{"formula": "α-cristobalite SiO2(101) with 4.9 OCH3 per nm²", "case": "etch step (*O)3Si(OCH3) + HF(g) + H2O(g) → (*O)2SiF(OCH3) + *OH + H2O(g) (HF breaking the Si-O back bond, with H2O as the proton's relay), 1.63 nm² cell", "xc": "transition-state theory on rev-vdW-DF2//r²SCAN+rVV10", "remark": "r2SCAN+rVV10 missed its lab check on barriers; the products lie above the transition state", "log₁₀[k(25 °C)/s⁻¹] for reaction from the adsorbed complex": -9.8, "log₁₀[k(250 °C)/s⁻¹] for reaction from the adsorbed complex": -0.8, "log₁₀[k(600 °C)/s⁻¹] for reaction from the adsorbed complex": 4.0}
{"formula": "(0001) surface of β-Si3N4 covered by 6.0 NH2 and 6.0 NH per nm²", "case": "reaction N-H* + Ni(iPr-amd)2 → N-Ni(iPr-amd)* + HiPr-amd (first ligand exchange; iPr-amd = N,N'-diisopropylacetamidinato), 1.50 nm² surface cell", "xc": "transition-state theory on rev-vdW-DF2//r²SCAN+rVV10", "remark": "r2SCAN+rVV10 missed its lab check on barriers; a higher saddle may lie on the way; a spin crossing wasn't calculated; the products lie above the transition state", "lg(k/s⁻¹), adsorbed state → TS, at 100 °C": -4.7, "lg(k/s⁻¹), adsorbed state → TS, at 200 °C": -0.9, "lg(k/s⁻¹), adsorbed state → TS, at 300 °C": 1.5, "lg(k/s⁻¹), adsorbed state → TS, at 400 °C": 3.3}
{"formula": "H:Si(100)-2×1 with both atoms of every dimer singly terminated", "case": "reaction Si-H* + Al(OMe)3 → Si-Al(OMe)2* + MeOH (ligand exchange on a hydrogen-ended surface), 1.18 nm² supercell", "xc": "transition-state theory on HSE06-D3(BJ)//r²SCAN+rVV10 with a CCSD(T) cluster correction", "remark": "not checked against measurements; the products lie above the transition state", "log10(kf/s⁻¹) at 100 °C starting from the adsorbed pre-reaction complex": -1.6, "log10(kf/s⁻¹) at 200 °C starting from the adsorbed pre-reaction complex": 1.5, "log10(kf/s⁻¹) at 300 °C starting from the adsorbed pre-reaction complex": 3.5, "log10(kf/s⁻¹) at 400 °C starting from the adsorbed pre-reaction complex": 5.0}
{"formula": "OH/H-terminated Ge(100)-(2×1), one of each per dimer, with all OH groups on the same side of the dimer row", "case": "reaction O-H* + InMe3 → O-InMe2* + CH4 (first ligand exchange), 1.28 nm² surface cell", "xc": "transition-state theory on ωB97M-V//r²SCAN+rVV10", "remark": "r2SCAN+rVV10 missed its lab check on barriers", "lg(k/s⁻¹), adsorbed state → TS, at 400 °C": 6.2}
{"formula": "amorphous Al2O3 with 7.2 F per nm²", "case": "ligand transfer F* + Al(C2H5)3 → C2H5* + AlF(C2H5)2, which hands C2H5 to a top Al atom (originally bonded to 2 O and 2 F), 1.11 nm² cell", "xc": "transition-state theory on RPBE//r²SCAN+rVV10", "remark": "r2SCAN+rVV10 missed its lab check on barriers; a higher saddle may lie on the way; one patch of a glass that a learned potential made; the surface is metastable, as it has a lower form", "log10 of the rate coefficient in s⁻¹ for crossing the activation barrier from the adsorbed state, 150 °C": 5.4, "log10 of the rate coefficient in s⁻¹ for crossing the activation barrier from the adsorbed state, 250 °C": 6.8, "log10 of the rate coefficient in s⁻¹ for crossing the activation barrier from the adsorbed state, 350 °C": 7.7}